Task: estimate the r2SCAN result for Ge1 Mo1 Si3 W1 (P4mm, No. 99).
Answer: volume 13.8 Å³/atom